Calculated properties

When Na₅CoO₂Se (space group P4/mmm) is calculated with HSE06 with independent particles, the independent-particle optical dielectric constant from the HSE06 band structure is 3.53 and the α_HSE06(193 nm) is 54.47 per μm. When CaIn2P2 (space group P63/mmc) is calculated with HSE06 with independent particles, the independent-particle optical dielectric constant from the HSE06 band structure is 9.24 and the α_HSE06(248 nm) is 137.85 per μm. We ran HSE06 with independent particles on TiNb3O6 (space group R-3) (wavelength: 589) and found that its independent-particle optical dielectric constant from the HSE06 band structure is 8.27.